Compound	Symmetry	Method	Bulk modulus B0 [GPa]
Gd-In compound GdIn	Pmmm	r2SCAN	58
Ir-Ga compound Ir2Ga	P2/m	r2SCAN	285
Ba5TeS4	C2/m	r²SCAN+rVV10	42
Ba-Zn-Al compound BaZn2Al2	I4/mmm	r2SCAN	53
barium palladium germanide BaPd5Ge2	Immm	r2SCAN	96
Li4Ca2MgSi2N6	C2/m	r2SCAN	109
CaSiB	P-6m2	r2SCAN	99
Ti5Zn	Cmmm	r2SCAN	108
Ba2CdAs2	Cmc21	r²SCAN+rVV10	40
NbWB2	Pmc21	r2SCAN	314
Nb2CoZn3	P63/mmc	r2SCAN	163
Hg(OH)F (mercury(II) hydroxide fluoride)	P212121	r2SCAN	45
barium yttrium titanium nitride BaY2TiN4	Cmcm	r2SCAN	131
Hf-Mn-Co compound HfMnCo2	P4/mmm	r2SCAN	166
Sc6Te2Se	C2/m	r2SCAN	74
CrMnZn	Imm2	r2SCAN	93
Al8BC5	R-3m	r2SCAN	160
cesium silver cerium bromide Cs2AgCeBr6	Fm-3m	r²SCAN+U	23
cesium molybdenum chloride Cs3Mo2Cl9	P63/mmc	r²SCAN+U+rVV10	16
Y-Rh-Cu compound Y3Rh2Cu	P4/mmm	r2SCAN	98
yttrium vanadium selenide YVSe4	P-1	r²SCAN+rVV10	20
Hf8C5N3	R-3m	r2SCAN	260
Sc-Cu-In compound Sc4CuIn3	P4/mmm	r2SCAN	77
antiperovskite manganese nickel nitride	-	r2SCAN	137